formula  symmetry  case  theory  calculated lowest direct band-gap energy E_dir [eV]
rhombohedral CaB2HfO6  R-3c  (0001) in-plane biaxial strain of -3.6%, no out-of-plane cell relaxation  WC  5.152